DFT results

Ba3TiAl2O9 [P-3m1]
functional: MACE-MPA-0 (machine-learned potential)
B0: 150 GPa

HfZr3Pd2 [P4mm]
functional: HSE06
B0: 132 GPa